Within rev-vdW-DF2, the MoCl4 adsorbate on Mo(110) (remark: some starts fell apart, so it may be short-lived) is found to have a shortest bond from adsorbate Mo to surface Mo of 2.46 Å, a shortest bond from adsorbate Cl to surface Mo of 2.50 Å and a longest Mo-Cl bond length within the adsorbate of 2.61 Å.
Within r2SCAN+rVV10, Mo(NMe2)4 adsorbed on bare β-Mo2N(001) (coverage 0.69 per nm², intact) (remark: the surface is metastable, as it has a lower form) is found to have a shortest bond from adsorbate Mo to surface Mo of 2.56 Å, a shortest bond from adsorbate N to surface Mo of 2.17 Å, a shortest bond from adsorbate Mo to surface N of 2.02 Å, a largest change in Mo-N bond length on adsorption of 0.298 Å, a largest change in C-H bond length on adsorption of -0.018 Å and a largest change in C-N bond length on adsorption of 0.015 Å.